With HSE06 on r2SCAN geometries, we obtain for a Zn atom (neighbours O at 1.84, 1.93 and 1.95 Å; nearest metal Zn at 2.82 Å; 2.22 Å from the defect) at an O vacancy (charge +1; the missing O was bonded to 1 In, 1 Ga and 2 Zn; nearest metals In at 1.8 Å, Zn at 2.2 Å, Zn at 2.6 Å, Ga at 3.0 Å and Ga at 3.6 Å) in non-crystalline In–Ga–Zn oxide with [In]:[Ga]:[Zn] = 3:1:2 (remark: a learned potential made the glass; this form is never the stable one in HSE06) a spin-up minus spin-down s-electron count in the atomic PAW sphere of 0.005 electrons, a p component of the local spin magnetization in the PAW sphere of 0.012 electrons and a d component of the site-projected spin magnetisation (PAW sphere) of 0.008 electrons.

Calculations on the etch step (*O)3SiF + CHF3(g) → (*O)2SiF2 + *OCHF2 (CHF3 breaking the Si-O back bond) on α-cristobalite SiO₂(101) with a surface fluorine density of 4.9 nm⁻² (1.63 nm² surface cell) with r2SCAN+rVV10 (remark: charges from the smooth valence density) yield a net Bader charge on the atoms originating from the gas at the transition state of -0.01 e and a total Bader charge of the gas-derived atoms in the adsorbed product state of -0.25 e.